Compound & Symmetry & Case & Theory & Remark & Highest optical phonon frequency at Γ [cm-1] \\
\hline
body-centered tetragonal NbO2 & #88 & under biaxial strain of +0.5% in the (001) plane & r2SCAN meta-GGA & without LO-TO splitting & 772 \\
Cd7S3SeTe3 & #160 & - & SevenNet-0 (machine-learned potential) & without LO-TO splitting & 233 \\
SSeTi & - & two-dimensional (2D) nanosheet, uniaxially strained in-plane by +4%, normal to a shortest lattice vector & DFT-LDA & without LO-TO splitting & 363 \\
FeMnSe3 & #11 & - & PET-OMat-S (machine-learned potential) & without LO-TO splitting & 247 \\